Calculations on InGaAsSb(100) (space group #25) (6.6 Å thick layer) with DFT-LDA (remark: doubtful: it includes the strain energy of another functional's geometry) yield a γ_surf of 0.6 J/m^2.